PET-MAD-S 1.6+D3(BJ) (machine-learned potential) predicts that trigonal ordered In$_{0.875}$Ga$_{0.125}$Se$_{0.5}$S$_{0.5}$ (P3m1, #156) has a cell volume per atom of 27.2 Å³/atom. MACE-MPA-0 (machine-learned potential) gives orthorhombic NaAuSe (Cmme, #67) a cell volume per atom of 26.9 Å³/atom. HSE06 gives trigonal ordered Si$_{0.5}$Sn$_{0.5}$ (P$\bar{3}$m1, #164) (uniaxially strained by +2% along [11$\bar{2}$0]) a cell volume per atom of 27.3 Å³/atom. PBEsol predicts that rhombohedral KScBi$_2$O$_6$ (R3, #146) (R3 chemical order, 25% hetero-pairs) has a cell volume per atom of 14.2 Å³/atom. PBEsol predicts that tetragonal CoNiP (P4/nmm, #129) has a cell volume per atom of 10.5 Å³/atom. rVV10 predicts that monoclinic SnH$_2$Br$_2$ (C2/c, #15) has a cell volume per atom of 22.4 Å³/atom. PBEsol gives hexagonal NiRu$_7$ (P$\bar{6}$m2, #187) (ε$_{biax}$ = -1% in the (10$\bar{1}$0) plane) a cell volume per atom of 12.9 Å³/atom. PBEsol predicts that orthorhombic TaNb$_5$N$_6$ (Amm2, #38) has a cell volume per atom of 10.6 Å³/atom.